Simulation summary

1. BiSb3Te6 (space group R-3m): r2SCAN+D4 (remark: doubtful: it includes the strain energy of another functional's geometry) energy relative to the Pm order 0.040 meV/atom
2. AlInGa2P3As (space group Imm2): DFT-LDA (remark: doubtful: it includes the strain energy of another functional's geometry) energy relative to the Pm order -0.156 meV/atom
3. GaAl3N4 (space group Cm), ordering with Cm symmetry, 46% of pairs unlike: WC (remark: doubtful: it includes the strain energy of another functional's geometry) energy relative to the Pm order -0.923 meV/atom
4. HfMoO5 (space group C2/m), Cm order with 86% unlike pairs: r²SCAN energy relative to the Pm order -79.11 meV/atom
5. SnGe3C4 (space group C2/m): r²SCAN energy relative to the Pm order -11.01 meV/atom
6. Ga3AlAs4 (space group Cc): GGA-PBEsol energy relative to the Pm order -0.043 meV/atom
7. InAlAsSb (space group Ima2), Ima2 ordered phase: r2SCAN0 (remark: doubtful: it includes the strain energy of another functional's geometry) energy relative to the Pm order -4.479 meV/atom
8. InBPAs (space group Ima2): GGA-PBEsol energy relative to the Pm order -0.631 meV/atom
9. TaSbO5 (space group P1), P1 order with 67% unlike pairs: BLYP (remark: doubtful: it includes the strain energy of another functional's geometry) energy relative to the Pm order -14.38 meV/atom
10. In2Al2SbPAs2 (space group P1), ordering with P1 symmetry, 56% of pairs unlike: r2SCAN+D3(BJ) (remark: doubtful: it includes the strain energy of another functional's geometry) energy relative to the Pm order 2.724 meV/atom
11. GaAlN2 (space group P3m1): DFT-LDA energy relative to the Pm order 1.953 meV/atom
12. SnGe3Se4 (space group Cc): GGA-PBE (remark: doubtful: it includes the strain energy of another functional's geometry) energy relative to the Pm order -2.039 meV/atom
13. MgZn3O4 (space group Cm), ordering with Cm symmetry, 46% of pairs unlike: GGA-PBE energy relative to the Pm order -0.570 meV/atom
14. TaNbO5 (space group P1), ordering with P1 symmetry, 67% of pairs unlike: GGA-PBEsol (remark: doubtful: it includes the strain energy of another functional's geometry) energy relative to the Pm order -2.605 meV/atom
15. W3Mo5N8 (space group Pmm2), ordering with Pmm2 symmetry, 56% of pairs unlike: r2SCAN+SOC (remark: doubtful: it includes the strain energy of another functional's geometry) energy relative to the Pm order 0.063 meV/atom
16. Ge2SSe (space group P1): GGA-PBEsol (remark: doubtful: it includes the strain energy of another functional's geometry) energy relative to the Pm order -0.240 meV/atom